{"formula": "Si(111) slab with Cl surface coverage of 15.6 atoms per square nanometre, built from the bare (2×2) surface with adatoms and rest atoms", "case": "reaction 1/2 Cl2(g) → Cl(surface), 1.53 nm² cell", "xc": "r²SCAN+rVV10", "remark": "this method missed its lab check on metals; a rebuilt layer, which a real surface needn't reach", "mean reaction energy between zero coverage and this coverage [eV]": -2.05, "interval-averaged reaction energy (coverage from 11.7/nm² to the current coverage) [eV]": -1.07}
{"formula": "initially bare monoclinic WO3(001), after adsorbing 0.9 HBr per nm²", "case": "reaction HBr(g) → HBr(surface, split or whole), 1.08 nm² cell", "xc": "RPBE//r²SCAN+rVV10", "remark": "not checked against measurements", "mean reaction energy between zero coverage and this coverage [eV]": 0.20}